At the DFT-HSE06 level, Ag₂LiPSe₄ [I-42m] shows a calculated density of 4.723 g cm⁻³, an average nearest-neighbor distance ⟨dNN⟩ of 2.382 angstrom, a cell length a of 5.958 angstrom, a c-axis lattice parameter of 11.28 angstrom, an average bond length from Li to its 4 closest atoms of 2.688 angstrom and an average bond length from Ag to its 4 closest atoms of 2.644 angstrom.
According to DFT (LDA), the ordered Ga₀.₈Al₀.₂As (010) surface [Cm] (thickness t = 8.1 Å) has an ionisation energy of 5.17 eV.
According to DFT-HSE06, the KCO₂H (100) surface [Cmcm] (thickness t = 8.8 Å) has a calculated minimum direct band gap of 6.299 eV.
According to DFT-PBEsol, V_Mn⁰ in Ba₂MnO₆U [Fm-3m] (40-atom host supercell) has a total spin moment ms of the cell of 13 μB and a maximum atom-resolved spin moment of 3.079 μB.
At the r²SCAN+D3(BJ) level, a freestanding sheet of HfSeTe [Cm] (number of layers: 2) shows an average nearest-neighbor distance ⟨dNN⟩ of 2.733 angstrom, a separation of the outermost nuclei along the surface normal of 10.26 angstrom and a mean spacing of neighbouring layers of 6.582 angstrom.
At the DFT-PBEsol level, V_Zn⁰ in Au₃Y₄Zn [Pmm2] (32-atom supercell, elemental reference states) shows a formation energy E_f of 1.13 eV.
At the HISS level, the (11-20) surface of YSc2Pd4Zn [R-3m] (9.1 Å film) shows a vacuum work function of 3.54 eV.
At the DFT-HSE06 level, Ag_Au (next to 2 Si) in Au₃Ba₂Si [Pmm2] (site fraction 1/12) shows a substitutional energy of 0.81 eV.
According to HSEsol, a (101) film of Y3Rh2Sn (about 10 Å thick (on the ordered crystal's own axes), with Pt for the outermost Rh) has a vacuum work function of 3.74 eV.
At the DFT-r2SCAN level, Sn_In in Ag₂In₃La₃Rh [P31m] (site fraction 1/9) shows a cell length a of 7.664 angstrom, a c-axis lattice parameter of 4.456 angstrom, a ⟨dNN⟩ (dopant site, 12-fold coordination) of 3.238 angstrom and a volume change per atom of -0.067 %.
At the AM05 level, a neutral Ir-on-Rh antisite in La2Ir3RhSi4 [P-4m2] (40-atom cell) shows a D(E) averaged from about 0.4 eV below to about 0.4 eV above EF of 0.425 states/eV per atom.
At the LDA (VWN) level, Al₂Y₃Zn [P-3m1] shows a D(E) averaged from about 0.4 eV below to about 0.4 eV above EF of 0.586 states/eV per atom.